DFT results

Within HSE06, cubic NaPbRhH6 (No. 216) is found to have a calculated band gap of 2.7 eV.
Within r2SCAN+SOC, MoN (P63/mmc) (-0.5% biaxial strain in the (11-20) plane) is found to have a density of states within about 0.2 eV of the Fermi level of 0.356 states/eV per atom.